Calculated properties

crystal  space group  functional  DOS at the Fermi level [per eV per atom]
YAg3Al2  Cmmm  DFT (r2SCAN)  0.37
Ni2CoSe4  C2/m  DFT (r2SCAN)  0.37
Sc4NiPt2Zn  R-3m  DFT (r2SCAN)  0.66
Mg5FeRh6  Immm  DFT (r2SCAN)  0.46
Mo2Si  I4/mcm  DFT (r2SCAN)  0.72
Rb₃NpV₂Se₆  C2/m, monoclinic  r2SCAN+rVV10  0.58
Li₆AuSn  R3̄m, rhombohedral  DFT (r2SCAN)  0.25
Mg₆PtAg₂  P3̄m1, trigonal  DFT (r2SCAN)  0.30